[BEEF-vdW on rescaled rev-vdW-DF2 geometries] atomic oxygen occupying a subsurface interstice of cobalt/silicon-terminated CoSi2(110), least strongly bound atom of the O adlayer (4.9 nm⁻², 4 per cell), lowest-energy site at a depth of 2.15 to 4.3 Å, other adatoms remaining on the surface (remark: the same calculation in rev-vdW-DF2 missed its lab check on pure metals): energy relative to adsorbed O = 2.42 eV
[BEEF-vdW on rescaled rev-vdW-DF2 geometries] O at a subsurface interstitial site of the Si-terminated hexagonal-phase MoSi2(10-11) surface, weakest-bound O at 5.6 atoms/nm² (4/cell), most stable subsurface site at depth ≤ 2.15 Å, others still adsorbed (remark: the same calculation in rev-vdW-DF2 missed its lab check on pure metals): energy relative to adsorbed O = 2.04 eV
[rev-vdW-DF2] subsurface interstitial O in stepped Ir(211), weakest-bound O at 5.5 atoms/nm² (4/cell), most stable subsurface site at depth ≤ 2.15 Å, others still adsorbed (remark: this method missed its lab check on pure metals): energy relative to adsorbed O = 2.08 eV
[r²SCAN+rVV10 on rescaled rev-vdW-DF2 geometries] subsurface interstitial O under the Si-terminated C49-TiSi2(021) surface, axes a < c < b, the most weakly bound atom of an adsorbed layer of 9.8 O atoms/nm² (8 per cell), with the others left on the surface, most stable site up to 2.37 Å deep (remark: the same calculation in rev-vdW-DF2 missed its lab check on pure metals; the real surface would probably be partly covered by its own adatoms; the layer reconstructs the surface, and other reconstructions may be lower; a whole plane shifted sideways, so it may depend on the slab's size; metastable, as a structure with another adatom moved lies over 1 eV lower): energy relative to adsorbed O = 0.58 eV
[rev-vdW-DF2] atomic oxygen occupying a subsurface interstice of aluminum/ruthenium-terminated RuAl(110), weakest-bound O at 5.3 atoms/nm² (4/cell), most stable subsurface site at depth ≤ 2.15 Å, others still adsorbed (remark: this method missed its lab check on pure metals): energy relative to adsorbed O = 1.49 eV
[RPBE on rescaled rev-vdW-DF2 geometries] subsurface interstitial O under the Ru(10-10) surface, the most weakly bound atom of an adsorbed layer of 10.1 O atoms/nm² (7 per cell), with the others left on the surface, most stable site 2.15 to 4.3 Å deep (remark: the same calculation in rev-vdW-DF2 missed its lab check on pure metals; metastable, as a structure with another adatom moved lies lower): energy relative to adsorbed O = 3.04 eV
[RPBE on rescaled rev-vdW-DF2 geometries] subsurface interstitial O under the Si-terminated ZrSi2(021) surface, axes c < a < b, the most weakly bound atom of an adsorbed layer of 9.8 O atoms/nm² (6 per cell), with the others left on the surface, most stable site up to 2.58 Å deep (remark: the same calculation in rev-vdW-DF2 missed its lab check on pure metals; metastable, as a structure with a displaced host atom lies lower): energy relative to adsorbed O = 0.67 eV
[BEEF-vdW on rescaled rev-vdW-DF2 geometries] subsurface interstitial O in stepped Rh(211), least strongly bound atom of the O adlayer (5.6 nm⁻², 4 per cell), lowest-energy site at a depth of 2.15 to 4.3 Å, other adatoms remaining on the surface (remark: the same calculation in rev-vdW-DF2 missed its lab check on pure metals): energy relative to adsorbed O = 2.66 eV